Calculated properties

compound & space group & case & method & remark & initial-state EB(defective) − EB(pristine) for C 1s, averaged over 2 atoms 3.2 Å from the defect center [eV] & Si 2p XPS binding energy shift from the pristine host (initial-state approximation, one atom 3.3 Å away from the defect center) [eV] & initial-state EB(defective) − EB(pristine) for Si 2p, averaged over 2 atoms 3.5 Å from the defect center [eV] \\
\hline
4H-SiC & P63mc & Be on Si's site next to interstitial O, 4H polytype, charge -2, on the Si site with 4 C at 1.89 to 1.90 Å & DFT (r2SCAN) & such values missed their lab check & -0.79 & -1.18 & -0.91 \\